First-principles data

- Li2MoO4 (R-3), on the r2SCAN+D4 structure: r²SCAN ε∞ 2.80
- B4C (Cm, #8): DFT-LDA ε∞ 7.01
- Sr2AlNbO6 (Fm-3m): GGA-PBEsol ε∞ 4.64
- MnNb2O6 (Pbcn): GGA-PBE ε∞ 6.97
- rock salt NiO: DFT-LDA ε∞ 38.0; vs observed: electronic permittivity = 5.43
- YInO3 (P63cm): HSE ε∞ 3.79
- Ba3MgNb2O9 (P-3m1): GGA-PBEsol ε∞ 4.93
- alpha-Ge: HSE ε∞ 15.8; vs observed: electronic permittivity = 15.8 (table mostly at 300 K)